[Boltzmann equation in r2SCAN+U] MnSnGeO6 (space group P-31c) (remark: without scattering by spins): κ_L,max/κ_L,min at room temperature from the r²SCAN+U phonon BTE = 1.04, lattice thermal conductivity along the least conductive direction at room temperature (BTE, r2SCAN+U) = 28.58 W/m·K, isotropically averaged lattice contribution to the thermal conductivity at room temperature (DFT+U, r2SCAN functional) = 29.4 W/m·K
[Boltzmann equation in r2SCAN+U] CdZn3Ni4Pd2Pt2O16 (space group C2) (remark: without scattering by spins): κ_L,max/κ_L,min at room temperature from the r²SCAN+U phonon BTE = 1.09, lattice thermal conductivity along the least conductive direction at room temperature (BTE, r2SCAN+U) = 16.08 W/m·K, directionally averaged κ_L at room temperature (BTE, r2SCAN+U) = 16.96 W/m·K, orientationally averaged lattice contribution to the thermal conductivity for a crystallite size of 50 nm at room temperature (DFT+U, r2SCAN functional) = 4.4 W/m·K